Zr4CuO2 in P63/mmc | r2SCAN | bulk modulus: 160 GPa
LaMg4Ni in Pmma | r2SCAN | bulk modulus: 47 GPa
GaLu7Gd8O24 in P-1, No. 2 | r2SCAN | bulk modulus: 162 GPa
BaNaGe in Cmcm, No. 63 | r2SCAN | bulk modulus: 18 GPa